InAg3 (space group I4/mmm), uniaxially strained by +1.6% along [001] by r²SCAN -> a-axis length 4.181 Å, cell length c 8.422 Å, calculated density 9.887 g/cm³, average nearest-neighbor distance 2.957 Å, shortest In–neighbor distance in the first coordination shell 2.957 Å, maximum first-shell bond length around indium 2.967 Å